First-principles data

Calculations on C4H12F4O2S2Sn2 [#2] with DD-r2SCANH yield a computed bandgap of 6.96 eV.

Calculations on Ba2Ni2Al [#71] with MACE-MPA-0 (machine-learned potential) yield an enthalpy of formation of -0.11 eV per atom.

With GGA-PBEsol, we obtain for MgHg2ZnTe4 [#115] (-1% uniaxial strain along [001]) a computed minimum direct band gap of 0.354 eV.

With HSE06, we obtain for Li8SnPbO8 [#38] a computed bandgap of 3.58 eV.

With r2SCAN+D3(BJ), we obtain for C4H20Al4Cl2P2O6 [#2] a cell volume per atom of 10.8 Å3/atom.

Calculations on BaCa4Te3Se2 [#8] (+2.4% biaxial strain in the (010) plane) with HSE06 yield a computed bandgap of 2.29 eV.

With MACE-MPA-0 (machine-learned potential), we obtain for fluorite calcium fluoride (+1.5% biaxial strain in the (110) plane) a strain energy of 2.240 meV/atom and a mean biaxial stress (tension positive) of 1.668 GPa.

With rev-vdW-DF2, we obtain for Cr2Te2ClI [#25] (on the lattice of Cr2Se2ClI) a net magnetization of 1.02 μB/atom.